Computed values

optB88-vdW//rev-vdW-DF2 predicts that atomic H adsorbed on Ru(0001) precovered with 1.3 dmpd per nm² (1.59 nm² cell, dmpd: 2,4-dimethylpentadienyl) (remark: the same calculation in rev-vdW-DF2 missed its lab check on clean surfaces) has an energy of formation from H2(g) of -0.50 eV.